Simulation summary

bixbyite indium oxide (space group Ia3̄, cubic), C(O)–Sn(In) pair, charge 0, spin 1/2, on the In site with 6 O at a mean 2.18 Å, about C1 symmetry, nucleus: In with 5 O at 2.12 to 2.29 Å and 1 C at 2.40 Å, 2.4 Å from the atom with the most spin / PBEsol on HSE06 geometries (remark: the isotropic part lacks core polarization) / ¹¹⁵In isotropic hyperfine constant 456 MHz / axial component of the ¹¹⁵In hyperfine tensor, (A∥ − a_iso)/2 37.6 MHz